Computed values

When Re<sub>3</sub>CoOs in Amm2, No. 38 (gap: HSE06, wavelength: 365, period: 100, width: 30, height: 150) is calculated with r²SCAN, with independent particles, the film's refractive index n at 365 nm is 3.83 and the film's extinction coefficient k at 365 nm is 3.71. We ran DFT-r2SCAN on SrCaZr<sub>2</sub>O<sub>6</sub> in Pmc2<sub>1</sub>, No. 26 and found that its formation energy is -3.58 eV per atom. We ran DFT-r2SCAN on TiTa2O6 in P42/mnm and found that its shear modulus is 93 GPa and its Young's modulus is 244 GPa. We ran DFT-r2SCAN on Ba<sub>3</sub>NiC<sub>6</sub> in P6<sub>3</sub>/m, No. 176 and found that its density is 3.92 g/cm³, its energy above competing phases is 41 meV/atom and its cohesive energy is 5.79 eV/atom. We ran DFT-r2SCAN on CoO<sub>2</sub> in Pa-3, No. 205 and found that its bulk modulus is 298 GPa. When Mg<sub>3</sub>H<sub>4</sub>O in P3m1, No. 156 is calculated with r²SCAN+rVV10, the formation energy is -0.90 eV per atom. We ran DFT-r2SCAN on Bi6Ti3O14Te in Pnc2 and found that its formation energy is -2.00 eV per atom. When BaAg in P6<sub>3</sub>/mmc, No. 194 is calculated with r²SCAN+rVV10, the magnetic moment is 0.00 μB per atom.